STO (SrTiO$_3$) (space group Pm$\bar{3}$m) (cubic perovskite, (110)[001] shear, remaining stress components relaxed) was studied in DFT-r2SCAN (remark: in r2SCAN the structure is unstable, or nearly so, even before it's strained), where its interatomic distance of the most elongated Sr-O neighbor pair at 17.5% applied shear strain equals 2.839 Å, its interatomic distance of the most elongated Sr-O neighbor pair at 21% applied shear strain equals 2.874 Å, its interatomic distance of the most elongated Sr-O neighbor pair at 24.5% applied shear strain equals 2.916 Å, its interatomic distance of the most elongated Sr-O neighbor pair at 28% applied shear strain equals 2.967 Å, its interatomic distance of the most elongated Sr-O neighbor pair at 31.5% applied shear strain equals 3.024 Å and its interatomic distance of the most elongated Sr-O neighbor pair at 35% applied shear strain equals 3.089 Å.